Calculated properties

| formula | space group | case | functional | remark | result |
|---|---|---|---|---|---|
| B on Ta's site in amorphous Ta40W35Si25 | - | mean over sites | PBEsol on r2SCAN geometries | not checked against measurements; a learned potential made the glass; some hops differ from the host atom's; only 1 site gave a value; sites were chosen for an easy hop of the host's atom | binding energy with an adjacent tantalum vacancy, positive when binding is favorable -0.18 eV; vacancy-mechanism activation energy referenced to Ta self-diffusion, ΔEm − Eb with Eb positive for attraction -0.44 eV |
| wurtzite AlN | - | sulfur incorporated on the nitrogen sublattice adjacent to germanium incorporated on the aluminum sublattice (SN–GeAl), charge state +1, total spin 1/2, point group approx. Cs | r2SCAN on HSE06 geometries | this charge is never the stable one | total spin population on the Al atoms 0.16 electrons; total spin population on the Ge atoms 0.34 electrons; total spin population on the N atoms 0.50 electrons; total spin population on the S atoms -0.01 electrons |
| argutite (GeO₂) | - | scandium incorporated on the germanium sublattice (ScGe), net magnetization 1 μB (q = 0), 0 μB (q = -1) | HSE | such energies were too low in their lab check | vertical emission energy for radiative capture of an electron by the defect in charge state 0 2.23 eV; vertical optical ionization energy, hole to the valence band, initial charge state 0 1.54 eV |
| polar orthorhombic HfO₂ | No. 29 | oxygen self-interstitial adjacent to the oxygen self-interstitial (Oᵢ–Oᵢ), charge -1, spin 1/2, about C1 symmetry, nucleus: O with 1 O at 2.01 Å and 3 Hf at 2.05 to 2.29 Å, part of the defect, 2.01 Å from the atom with the most spin | DD-PBE0 on HSE06 geometries | this charge is never the stable one; the electron may be partly the host's own | ¹⁷O Fermi contact term -83.2 MHz; axial component of the ¹⁷O hyperfine tensor, (A∥ − A_iso)/2 -61.2 MHz; ¹⁷O CQ -6.04 MHz; integrated spin magnetization in the atom's Voronoi volume 0.368 electrons |
| α-cristobalite SiO2(101) with 4.9 single silanols per nm² | - | reaction O-Mo(NtBu)2(NMe2)* + H2O → O-Mo(NtBu)(NHtBu)(NMe2)(OH)* (addition across a double bond; following O-H* + Mo(NtBu)2(NMe2)2 → O-Mo(NtBu)2(NMe2)* + HNMe2; the grafted Mo is bonded to one O of the surface), 1.63 nm² cell | transition-state theory on r2SCAN+rVV10 | not checked against measurements | log10 of the rate in s⁻¹ per unoccupied site for gas-phase reactant at 1 Torr crossing the barrier at 200 °C 4.8; log10 of the rate in s⁻¹ per unoccupied site for gas-phase reactant at 1 Torr crossing the barrier at 300 °C 4.3; log10 of the rate in s⁻¹ per unoccupied site for gas-phase reactant at 1 Torr crossing the barrier at 400 °C 3.9; common logarithm of the rate constant in s⁻¹ for the adsorbed reactant to cross the barrier at 100 °C 7.3; common logarithm of the rate constant in s⁻¹ for the adsorbed reactant to cross the barrier at 200 °C 8.4; common logarithm of the rate constant in s⁻¹ for the adsorbed reactant to cross the barrier at 300 °C 9.1 |
| polar orthorhombic (Pca21) HfO2 with Er on 6.25% of the cation sites and compensating vacancies on 1.56% of the O sites | - | (001) film at +2% biaxial strain, one quasi-random Hf30Er2O63 cell, uniform polarization reversal with the polar and spacer layers swapping roles | r2SCAN+rVV10 | 4f levels left out | volume per cation site at the transition state 34.71 Å^3; calculated band-gap energy (at the transition state) 3.88 eV |
| CH3C(CH2)CH3 adsorbed on Al/Ru-terminated RuAl(110) | - | - | rev-vdW-DF2 | this method missed its lab check on binding energies | ΔG_ads (harmonic approximation, 200 °C, 10 Pa) 0.01 eV; ΔG_ads (harmonic approximation, 300 °C, 10 Pa) 0.28 eV; ΔG_ads (harmonic approximation, 400 °C, 10 Pa) 0.55 eV |
| bulk LiF | Fm-3m | etch reaction LiF(s) + CH3COOH(g) → Li(CH3COO)(g) + HF(g) | HSE06-D3(BJ)//r2SCAN+rVV10 | only r2SCAN+rVV10 has a lab check's verdict | ΔE_rxn per atom removed (overall reaction) 2.71 eV |
| gaseous IrO2I | - | name: iododioxoiridium | binary-encounter-Bethe (BEB) theory on G0W0 levels//ωB97X-D3(BJ) | not checked against measurements | ⟨σ_ion v⟩ for Maxwellian electrons at kT_e = 2 eV 3.7e-16 m³/s; ⟨σ_ion v⟩ for Maxwellian electrons at kT_e = 3 eV 3e-15 m³/s; ⟨σ_ion v⟩ for Maxwellian electrons at kT_e = 5 eV 1.9e-14 m³/s; ⟨σ_ion v⟩ for Maxwellian electrons at kT_e = 10 eV 9.4e-14 m³/s |
| Si dangling bond (three O back bonds) near the SiO₂/Si(111) interface (model 2) | - | 1.2 Å into the amorphous SiO2 from interface 1, total charge 0, reaction: Si• + H2 → Si-H + H | LC-ωPBE | one path at one site in one model; the same calculation in HSE06 missed its lab check | initial-state energy relative to the isolated neutral dangling bond and gas-phase H₂ 0.07 eV; energy at the top of the minimum-energy path relative to the unreacted neutral dangling bond and isolated H₂ 0.55 eV; energy change from the isolated neutral dangling bond and gaseous H₂ to the final state 0.28 eV; ΔE(∞), reactants and products each at infinite separation 0.26 eV |
| Al₂O₃ on InGa₃Zn₂O₈ (both amorphous) | - | added N atom (bonded to 1 H at 1.01 Å and 3 Al at 1.81 to 1.94 Å; 0.8 Å into the amorphous Al2O3 from the interface) at an O vacancy with added NH (charge 0; 0.6 Å into the amorphous Al2O3 from the interface) in a stack | PBEsol ΔSCF on HSE06 geometries | atoms' shifts narrowly missed their lab check; one small model of the interface; includes a wider rearrangement of the stack | core-level N 1s binding energy (on a scale that puts the mean O 1s line of the amorphous Al2O3 at 531 eV, calibrated to one measured line of each element) 397.24 eV |
| Si–N bond scission in aqueous Si(NH₂)₃-NHSi(CH₃)₃, a molecular model of SiCN, by H2O with the aid of H₃PO₄ | - | with 3 extra explicit water molecules and 1 M etchant, via an associative route | r2SCAN-D4/SMD//B3LYP-D4 | this method missed its lab check; probably overstates the barrier, as another protonated group would leave first; another of the molecules may react from a side branch more easily; rough, as its top isn't a saddle; ωB97M-V's Si-N barriers are far below those from measured etch rates | activation free energy at 25 °C (largest rise from the reactants or any earlier minimum, on or off the pathway) 42.7 kJ mol⁻¹; decadic logarithm of the Eyring–Polanyi rate per bond in s⁻¹ at 25 °C with etchant at 1 mol dm⁻³ 5.3 |
| single Ta atom on suspended pristine single-layer 1H-WSe₂, 6% biaxial tension applied | - | - | RPBE on r2SCAN+rVV10 geometries | not checked against measurements; a trap on the path costs more to leave; this method shows no barrier at that structure | penetration barrier through the sheet from the landing site -0.02 eV |
| an extra Mo atom in amorphous La2O3 | - | charge +1, mean over cells | r²SCAN | a learned potential made the glass; a saddle is unconfirmed | Bader charge of Mo at the highest-energy point of the migration path 0.91 e; net spin moment at the migration saddle point 3 Bohr magnetons; d_min(Mo–X), X = any atom, migration saddle point 2.00 angstrom; glass strain energy at the top of the migration barrier 1.42 eV |
| 4H-SiC(0001):OH, with a 1:1 ratio of OH to top-layer Si atoms | - | ordered monolayer of the silanetriol C11H26O4Si (O-H* + R-Si(OH)3 → O-Si(OH)2R* + H2O, R = 11-hydroxyundecyl), 2-molecule cell, 4.88 molecules/nm² | rev-vdW-DF2 | this kind of calculation missed its lab check; on the hexagonally stacked one of this polytype's two terraces; such changes were mostly too negative; the silanes aren't cross-linked; the uncoated slab has two close forms, which differ in work function | work function change upon coating (vacuum level shift, no band bending) 1.69 eV |
| short-circuited W(110)/ZrO₂(001)/W(110) capacitor with a polar Pca2_1 film | - | 8 cation planes thick, bcc W strained to fit the film, abrupt single-domain model, polarization counted from cubic fluorite, with 1/2 O added and 1/2 H added for each outermost cation at its top interface, polarized toward the top interface | r2SCAN+rVV10 | the same calculation in HSE06 missed its lab check | electron barrier height for polarization directed away from the interface 1.55 eV; electron barrier height for polarization directed toward the interface 1.32 eV; hole injection barrier at the electrode from which the polarization points away 2.88 eV; hole barrier height for polarization directed toward the interface 3.10 eV |
| gaseous AlH2(OH2) | - | name: aquadihydridoaluminium | binary-encounter-Bethe (BEB) theory on G0W0 levels//ωB97X-D3(BJ) | this method missed its lab check | maximum of the total ionization cross section σ_ion(E) for electron collisions 7.30 Å² |
| short-circuited capacitor of tetragonal P4mm PbTiO₃ (001) between a SrO-terminated SrRuO₃(001) bottom electrode and an Al(001) top electrode | - | slab of 17 cation planes, TiO₂-terminated, cubic perovskite SrRuO₃ and fcc Al strained to fit the film, sharp single-domain model, P directed toward the bottom interface | spin-polarized r2SCAN+rVV10 on geometries relaxed without spin | the same calculation in HSE06 missed its lab check; an electrode reconstructed; carriers spilled into the film in r2SCAN+rVV10, so barriers and fields reflect a pinned band edge, not the interface | electron barrier height for polarization directed away from the interface -0.12 eV; electron barrier height for polarization directed toward the interface -0.15 eV; hole injection barrier at the electrode from which the polarization points away 2.12 eV; hole barrier height for polarization directed toward the interface 2.15 eV |
| h-BN | No. 194 | hydrogen at an interstitial site adjacent to a boron-on-nitrogen antisite defect (Hᵢ–B_{N}), at the measured lattice, charge 0, spin 1/2, about Cs symmetry, nucleus: B with 1 H at 1.38 Å, 2 N at 1.43 Å and 1 B at 1.69 Å, 1.69 Å from the atom with the most spin | r2SCAN on HSE06 geometries | - | ¹¹B nuclear quadrupole coupling eQV_zz/h 2.94 MHz; integrated spin magnetization in the atom's Voronoi volume 0.225 electrons |
| V_Al near the interface of coherently strained Al₀.₂₅Ga₀.₇₅N on GaN(0001) | - | 1.6 Å into Al₀.₂₅Ga₀.₇₅N off interface 1, where GaN presents its Ga face (0001) to Al₀.₂₅Ga₀.₇₅N, 4×N coordination | HSE | one site in one model; a broken-symmetry spin state; this method missed its lab check | effective correlation energy U_eff at charge state 0 0.71 eV |
| elementary step Al(CH₃CH(CH₂)CH₃)2(a) + CuI(a) → Al(CH₃CH(CH₂)CH₃)2I(a) + Cu(a) on Al/Cu-terminated η2-CuAl (001) (axes b < c < a) | - | - | optB88-vdW//rev-vdW-DF2 | this method puts whole depositions too far uphill | reaction energy at infinite separation of the adsorbed species 0.25 eV |
| amorphous In-Zn-O with In:Zn = 5:1 | - | In atom (bonded to 6 O; 3.83 Å from the defect) at an O vacancy (charge 0; the missing O was bonded to 2 In and 2 Zn; nearest metals In at 1.6 Å, Zn at 1.9 Å, In at 2.2 Å, Zn at 2.7 Å and In at 3.8 Å) | LAK on r2SCAN geometries | such values missed their lab check, which had only other elements; a learned potential made the glass; it may ionize in a larger cell | QCC C_Q for In-115 -178 MHz |
| ZrSiO4 | I41/amd | N on O's site next to N on O's site, charge -1, spin 1/2, about C1 symmetry, nucleus: N with 1 Si at 1.66 Å and 2 Zr at 2.04 to 2.19 Å, part of the defect, 2.76 Å from the atom with the most spin | HSE | this charge is never the stable one | local p-channel spin population (PAW-sphere projection) 0.091 electrons |
| reaction SiHCl3* → SiCl3* + H* on Si-terminated tetragonal MoSi2(112) precovered with 3.6 (Cp) per nm² | - | surface cell area 1.65 nm² | harmonic transition-state theory on RPBE//rev-vdW-DF2 | the barrier may be too high, as the path starts above the reactants' lowest state; the layer rearranges into a higher form than its reference, and a lower one may exist; the search may have missed a lower arrangement of the layer; the barrier may be too low, as DFT didn't follow the whole path; may be too fast, as any rise to the separated fragments isn't counted | log₁₀ of the reaction probability per gas-surface collision at 300 °C, without blocking by the layer -26.5 |